DFT results

hybrid DFT (HSE06) predicts that scandium substituting for magnesium paired with a magnesium-site vacancy in B1 MgO (charge +2, spin 3/2, about C2v symmetry, nucleus: O with 6 Mg at 2.08 to 2.14 Å, 2.93 Å from the atom with the most spin, mean of 4 alike) has a smallest-magnitude principal value of the ¹⁷O hyperfine tensor of 1.17 MHz, an intermediate-magnitude principal value of the ¹⁷O hyperfine tensor of 1.18 MHz, a ¹⁷O HFC principal value Aii (greatest in magnitude) of -4.65 MHz and a core spin-polarisation contribution to A_iso(¹⁷O) of 1.56 MHz.
HSEsol gives niobium substituting for hafnium paired with yttrium substituting for hafnium in monoclinic HfO2 in P21/c, monoclinic (in its lowest form at each charge) (remark: not checked against measurements) a P_min (q = 0), lowest principal value of the elastic dipole tensor Pij (P > 0 for expansion) of 1.5 eV, an intermediate principal elastic dipole component, charge 0 (sign convention: positive = expansive) of 3.3 eV and a largest eigenvalue of the defect force-dipole tensor at charge 0 (positive when the defect expands the lattice) of 6.6 eV.
ωB97M-V/SMD//B3LYP-D4 predicts that the reaction intermediate for Ge–Si bond cleavage by F⁻ in GeH2(SiH3)-SiH3 (SiGe cluster model) in aqueous solution (4 further explicit waters, etchant at 1 mol/L, direct path with no adduct; at this point: with the bond broken and a new group on the center) has an IAO charge on the central Ge atom of 0.66 e and an intrinsic atomic orbital (IAO) charge of the departing silicon of -0.29 e.
hybrid DFT (HSE06) predicts that magnesium substituting for titanium paired with interstitial hydrogen in tetragonal SrTiO3 (charge 0, spin 1/2, about C1 symmetry, nucleus: H with 1 O at 0.97 Å, 1 Mg at 2.00 Å and 2 Sr at 2.43 to 2.44 Å, part of the defect, 2.69 Å from the atom with the most spin) (remark: this charge is never the stable one; some of the distortion may be the host's own) has a smallest-magnitude principal value of the ¹H hyperfine tensor of -2.03 MHz, a ¹H principal hyperfine coupling constant (intermediate in magnitude) of -3.34 MHz and a largest-magnitude eigenvalue of A(¹H) of 5.90 MHz.
PBEsol at r2SCAN's lattice gives B on Si's site next to interstitial O in 4H-SiC in P63mc (4H polytype, charge -1, Cs symmetry, local vibrational mode: the 3rd highest of 5) (remark: may lie within the host's longitudinal optical band) a harmonic vibrational wavenumber of 968 cm-1.
DFT (LDA) predicts that AlN:Sr,Sn (8.33 and 8.33 cat%, respectively), layered hexagonal structure with the layers fixed flat (stress-free, one quasi-random Al40Sr4Sn4N48 cell) (remark: not checked against measurements) has an a of 3.382 Å and a cell length c of 4.317 Å.
DFT (r2SCAN) gives a Ga atom (with a share of the trapped electrons; neighbours O at 1.87, 1.89 and 1.97 Å; nearest metal Ga at 2.43 Å; 3.09 Å from the defect) at interstitial H (charge -1; as a hydroxyl; nearest metals Ga at 2.5 Å, Ga at 2.5 Å, Ga at 2.6 Å, Ga at 3.0 Å and Ga at 3.1 Å) in amorphous Ga-Zn oxide (Ga:Zn = 2:1) (remark: such values missed their lab check; a learned potential made the glass; metals trap two of the electrons; includes a lasting rearrangement of the glass; the sign means little, as η is near 1) a C_Q (e²qQ/h) of ⁷¹Ga of 23.2 MHz and an EFG asymmetry parameter η of 0.85.
hybrid DFT (HSE06) gives lithium substituting for gallium paired with lithium substituting for gallium in monoclinic Ga2O3 (charge -1, spin 1/2, on the Ga site with 4 O at a mean 1.84 Å and the Ga site with 4 O at a mean 1.84 Å, about C2 symmetry, nucleus: O with 2 Ga at 1.84 to 1.94 Å and 1 Li at 1.91 Å, with the most spin, mean of 2 alike) a ¹⁷O isotropic hyperfine coupling constant of -90.5 MHz, a ¹⁷O dipolar hyperfine coupling T (A∥ = a_iso + 2T) of -79.5 MHz, an e²qQ/h for ¹⁷O of 6.17 MHz, an EFG asymmetry parameter η of 0.78, a Voronoi atomic spin population ρ of 0.491 electrons and a PAW-sphere s spin population of the atom of 0.014 electrons.
B3LYP-D4/C-PCM predicts that the first transition state for cleavage of the Si–O bond in the SiO2 cluster model Si(OSiH3)(OH)2-OSiH3 by OH⁻ in aqueous solution (2 further explicit waters, etchant at 1 mol/L, associative path; at this point: Si-O forms and H transfer) has a d(Si–O) for the bond to the leaving group of 1.673 Å, an absolute value of the imaginary frequency of 192 cm-1, a length of the forming Si–O bond of 2.377 Å and a ∠(incoming group···central atom–leaving group) of 175 deg.
DFT (r2SCAN) gives a Zn atom (bonded to 4 O; 3.82 Å from the defect) at an O vacancy holding two H (charge 0; as two H on metals; the missing O was bonded to 1 Ga and 3 Zn; nearest metals Zn at 2.0 Å, Ga at 2.2 Å, Zn at 2.3 Å, Zn at 2.3 Å and Ga at 3.3 Å) in amorphous ternary oxide containing gallium and zinc in a mole ratio of 1 to 2 (remark: not checked against measurements; a learned potential made the glass; with the core hole its sign may differ) an initial-state contribution to the Zn 1s binding energy shift from the average over Zn atoms in the defect-free film of -0.03 eV and an initial-state Zn 1s core-level binding energy shift relative to the same atom in the defect-free structure of 0.14 eV.
r2SCAN with a full core hole gives an O atom (neighbours Zn at 2.06 Å (which has 4 O), In at 2.17 Å (5 O), In at 2.18 Å (6 O), In at 2.18 Å (5 O); 3.25 Å from the defect) at an O vacancy (charge 0; the missing O was bonded to 3 In and 1 Zn; nearest metals In at 1.6 Å, Zn at 1.8 Å, In at 2.0 Å, In at 2.9 Å and In at 3.7 Å) in amorphous ternary oxide containing indium and zinc in a mole ratio of 2 to 1 (1 eV broadening, energy scale calibrated to ZnO's measured peak) (remark: not checked against measurements; a learned potential made the glass; includes a lasting rearrangement of the glass) an O K-edge XANES peak height (absolute cross section, peak 1 of 2) of 0.77 Mb and a X-ray absorption cross-section σ at the 2nd of 2 O K-edge peaks of 1.01 Mb.
r2SCAN+rVV10 gives the band of the rock of CH2 bonded to C and N (the lower in wavenumber of 2 such; 2 modes per cell) at the reacting site after the step O-H* + SiMe3(NC4H8) → O-SiMe2(NC4H8)* + CH4 on amorphous SiO2 with 4.1 OH/nm² (1.5 nm² cell) (remark: such values missed their lab check in r2SCAN+rVV10; one small patch, and a learned potential made the glass; the product may have lower forms) a ν̃_harm of the band's lowest-wavenumber component of 964 cm-1 and a harmonic vibrational frequency of the band's highest mode of 973 cm-1.
PBEsol on HSE06 geometries gives beryllium substituting for boron paired with silicon substituting for boron in h-BN in P63/mmc, hexagonal (at the measured lattice, charge -1, spin 1/2, about C1 symmetry, nucleus: N with 3 B at 1.44 to 1.45 Å, 3.78 Å from the atom with the most spin) (remark: this charge is never the stable one) an isotropic part of the nitrogen-14 hyperfine tensor of 2.64 MHz, a dipolar hyperfine coupling T of ¹⁴N (A∥ = A_iso + 2T) of 0.38 MHz, a quadrupolar coupling constant CQ for nitrogen-14 of 0.12 MHz and a Voronoi atomic spin population ρ of 0.011 electrons.
DFT (r2SCAN) predicts that the recoil ejection of SiBr from the surface of dimerized Si(100) (2×1) with a single Br chemisorbed on every dimer atom (kick along the outward normal to the group SiBr as a whole, which has 3 Si-Si bonds to the surface and whose Si lies 2.10 Å below the highest atom, 1.18 nm² cell at 0 K) (remark: this method missed its lab check on differences between elements' cohesive energies) has a frozen-geometry removal energy E_rem of neutral SiBr of 6.16 eV.
harmonic transition-state theory on RPBE//rev-vdW-DF2 gives the elementary step SiH2I2* → SiHI2* + H* on the Si-terminated (111) surface of NiSi2 at a preadsorbed Si coverage of 15.6 nm⁻² (1.15 nm² cell) (remark: a lower path, on which other bonds change too, may exist; only an estimate, as no saddle converged) a log10 of the reactive sticking coefficient at 300 °C of -13.5.
PBEsol ΔSCF on r2SCAN+rVV10 geometries predicts that a C atom (bonded to H and 2 C, and to Cu of the surface; one of 2 alike) of intact adsorbed ScCp3 on adsorbate-free Cu(111) (coverage 1.14 per nm²) (remark: its lab check passed, but had no case like this; partly dissociated, with a bond stretched by over 18%) has a C 1s core-level binding energy relative to EF (calibrated against one experimental peak) of 284.26 eV.
r2SCAN+rVV10 with HSE06 band edges gives lead substituting for zinc in zinc-blende ZnTe (in the growth that favours it most, with chemical potentials relative to the elements of -0.97 eV for Pb and -1.07 eV for Zn) (remark: not checked against measurements) a formation energy at the VBM for charge state +2 of 0.72 eV, a formation energy at the VBM for charge state +1 of 0.82 eV, a formation energy at the VBM for charge state 0 of 1.50 eV, a formation energy at the VBM for charge state -1 of 4.04 eV, a formation energy at the VBM for charge state -2 of 6.48 eV and a defect formation energy E^f for a mid-gap Fermi level of 1.50 eV.
DFT (r2SCAN) gives dissolved Cr in TaSi2 in P6222 (rich limits set by the pure elements or spontaneous vacancies, ignoring other compounds) (remark: this method missed its lab check; this route is in doubt) an activation energy for Ta-vacancy-mediated diffusion at equilibrium under Ta-rich conditions, referenced to the most stable site of 9.32 eV and a Q (V_Ta mechanism, equilibrium, Si-rich, from the most stable site) of 7.47 eV.
r2SCAN-D4//ωB97X-D3(BJ) gives the gas-phase adduct of RhCl3 with HF preceding oxidative addition to form RhHCl3F (singlet) (remark: not checked against measurements; a ground state's spin is unsure) an enthalpy relative to the separated reactants at 298 K of -46.2 kJ mol⁻¹.
r2SCAN with semicore states predicts that a Zn atom (bonded to 4 O at 1.92 to 2.08 Å) (the higher in coupling of 2 such) in amorphous Ga-Zn oxide (Ga:Zn = 1:5) (defect-free, quenched sample 6) (remark: such values missed their lab check; a learned potential made the glass) has an electric quadrupole interaction constant C_Q(⁶⁷Zn) of 23.9 MHz.
HSE06 on r2SCAN+rVV10 geometries predicts that (Sr, Mo) co-doped monoclinic ZrO2 (P21/c) with 3.12% Sr and 3.12% Mo on the cation sites (stress-free, one quasi-random Zr30SrMoO64 cell) (remark: not checked against measurements) has a calculated band gap (counting any defect levels) of 3.03 eV.
rev-vdW-DF2 gives the band of the antisymmetric N-C stretch of CH3 bonded to N (mixed with the rock of CH3 bonded to N; the higher in wavenumber of 2 such; one mode per cell) at the reacting site before the step SiMe3* → SiMe2* + Me* (earlier: SiMe3(NMe2) dissociates at its bond to NMe2) on adsorbate-free Al(111) (1.1 nm² cell) an average bond length for the stretching mode of 1.478 Å.
r2SCAN+rVV10 predicts that the band of the Ga-O stretch of OH bonded to Ga (mixed with the bend of OH bonded to two Zn; the lower in wavenumber of 2 such; one mode per cell) at the reacting site before the step O-HfCl3* + H2O → O-HfCl2(OH)* + HCl (earlier: HfCl4 binds at O-H and loses Cl as HCl) on amorphous InGaZnO4 with 6.9 OH/nm² (1.2 nm² cell) (remark: such values missed their lab check in r2SCAN+rVV10; one small patch, and a learned potential made the glass; other bonds also changed, which the equation doesn't show) has an ω_harm of 631 cm-1.
r2SCAN+rVV10 on r2SCAN geometries gives rhodium interstitial in amorphous MgSiO3 (charge +1, mean over cells) (remark: not checked against measurements; a learned potential made the glass; the glass settles at the lowest site, which raises the barrier) an overall barrier to travel 10 Å from the most stable position of 2.39 eV.
hybrid DFT (HSE06) predicts that lanthanum substituting for zirconium paired with interstitial hydrogen in ZrSiO4 in I41/amd, tetragonal (charge -1, spin 1/2, about C1 symmetry, nucleus: O with 1 H at 0.99 Å, 1 Si at 1.68 Å, 1 Zr at 2.36 Å and 1 La at 2.57 Å, 2.36 Å from the atom with the most spin) (remark: this charge is never the stable one; the sign means little, as η is near 1) has an e²qQ/h for ¹⁷O of -6.28 MHz and an EFG asymmetry parameter η of 0.93.
r2SCAN+rVV10 predicts that Be-doped polar orthorhombic HfO2 (Pca2₁) with Be on 3.12% of cation sites and charge-compensating vacancies on 1.56% of O sites ((111) film at 0% biaxial strain, one quasi-random Hf31BeO63 cell, uniform polarization reversal through the tetragonal structure) (remark: the tetragonal structure is distorted) has an average anion displacement relative to the cations of 0.541 Å and a Z* of an anion averaged over its travel of -1.95 e.
DFT-PBEsol predicts that Ti on the Al site at the Σ3 (111)[1-10] symmetric tilt grain boundary of CsCl-type RuAl (1.62 solute atoms per nm²) (remark: not checked against measurements; the solute's site lies off the boundary plane) has a segregation energy at the most favourable site relative to the corresponding bulk RuAl site, negative if bound of 0.25 eV.
r2SCAN on r2SCAN+rVV10 geometries gives an unsupported 6-cation-layer slab model of the rutile (P42/mnm) TiO2 (110) surface (2×1 cell, bare, doped with 2 Al for Ti and 1 O vacancy per 38 Å² cell, dopants in the outermost cation layer) (remark: the same calculation in r2SCAN+rVV10 missed its lab check) an Al segregation energy ΔE_seg (mid-film reference, negative when energetically preferred) of -0.083 eV per Al.
r2SCAN + T-matrix and Boltzmann transport predicts that interstitial B in rutile GeO2 in P42/mnm (charge +3, no free-carrier scattering, 1e20 defects/cm³, 300 K, relaxation-time approximation) (remark: this method missed its lab check on dopants that give free carriers; the defect's scattering is probably a little low) has a phonon frequency at 50% thermal conductivity accumulation of 3.2 THz and a phonon mean free path (MFP) at which cumulative κ reaches 50% of the total of 71 nm.
hybrid DFT (HSE06) gives a Si dangling bond with two Si back bonds and one O back bond near the Si(001)/HfSiO4 interface after F addition (0.7 Å into the Si from interface 1, the upper (001) face of Si against HfSiO4) (remark: one site in one model; the site was built around H, so may be tight; a lower structure may be missing; not checked against measurements) a passivation reaction energy referenced to molecular F2 (EF at Si mid-gap, negative = exothermic) of -5.25 eV and a reaction energy ΔE of defect + HF → passivated defect + 1/2 H2 (Fermi level at Si midgap, negative when exothermic) of -2.35 eV.
r2SCAN+rVV10 gives the etch step *GaCl + *N + HF(g) + H2O(g) → *GaCl-F + *N-H + H2O(g), where F is shared with Ga and Ga (HF splitting its H-F bond over GaCl and N, with H2O as the proton's relay) on 3/4-ML Cl-covered GaN(0001) (ML = one Cl per top Ga) (at a site where one N atom starts bonded to Ga at 1.93, Ga at 1.94, Ga at 1.95, Ga at 1.98 Å, 1.05 nm² cell) (remark: other bonds change too; the polar slab has an unscreened field; the product isn't quite the equation's) a ΔZPE of reaction (separated reactants → separated products) of 0.11 eV.
r2SCAN+rVV10 predicts that a ferroelectric o-phase (Pca21) ZrO2 (001) layer between two grounded N-terminated TiN (111) contacts (8 cation planes thick, rock-salt TiN strained to fit the film, abrupt single-domain model, polarization counted from cubic fluorite, at the interface that the polarization points away from) (remark: not checked against measurements; an electrode reconstructed) has an interlayer spacing between the last cation layer of the film and the first electrode layer of 3.66 Å, a buckling of the first electrode layer of 0.28 Å, a Bader charge summed over the near half of the electrode, per interface area of 2.67 e/nm², a ⟨q_Bader⟩ of the film's outermost O atoms of -1.27 e and a maximum protrusion of film oxygen beyond the film's outermost cations of 1.31 Å.